First-principles data

| Crystal | Symmetry | Case | Method | Length of the most stretched Al–As bond at 27.5% tensile strain [Å] | Length of the most stretched Al–As bond at 28.1% tensile strain [Å] | Length of the most stretched Al–As bond at 28.7% tensile strain [Å] | Length of the most stretched Al–As bond at 29.4% tensile strain [Å] | Length of the most stretched Al–As bond at 30% tensile strain [Å] | Length of the most stretched Al–As bond at 31.2% tensile strain [Å] |
|---|---|---|---|---|---|---|---|---|---|
| aluminum arsenide | No. 216 | in tension along [110], other stresses relaxed | r2SCAN meta-GGA | 2.739 | 2.745 | 2.749 | 2.754 | 2.759 | 2.765 |